DFT results

We ran a mean-field microkinetic model on optB88-vdW//rev-vdW-DF2 (worse than guessing on published processes) on thermal ALD of Ir on Ir(111) using IrCl(CO)3 and H2O (doses: 10 Pa for 2 s then 100 Pa for 10 s, with 5 s purges) (remark: this model missed its lab check; the model has no sink for the precursor's carbon, so any that stays limits growth; no growth of Ir; that may be false, as this functional puts deposition too far uphill) and found that its net areal density of Ir atoms added per cycle at 100 °C is 0.00 atoms/nm².